First-principles data

Compound, Symmetry, Theory, Result
gallium(III) iodide (GaI3), "P21/c, monoclinic", r2SCAN+rVV10 shifted to the HSE06 gap, "index of refraction for b-polarized light (589 nm) 2.23; refractive index along c* at a wavelength of 589 nm 2.25; n (E ∥ a, λ = 589 nm) 2.26"
C6H9ClN2O6P2, "P-1, triclinic", r2SCAN+rVV10 shifted to the HSE06 gap, index of refraction at 29° to the a-axis for a wavelength of 589 nm 1.58; 589 nm refractive index along an indicatrix axis inclined at 8° to b 1.85; n at 589 nm along the indicatrix axis 49° from the crystallographic c axis 1.94
Ag2Ta4O11, "R-3c, rhombohedral", r2SCAN shifted to the HSE06 gap, n(E ⊥ c) at 589 nm 2.24; refractive index n_c at 589 nm 2.34
KTlCu2Cl4, "I222, orthorhombic", r2SCAN+rVV10 shifted to the HSE06 gap, "n (E ∥ a, λ = 589 nm) 1.96; index of refraction for b-polarized light (589 nm) 1.97; refractive index n_c at 589 nm 1.98"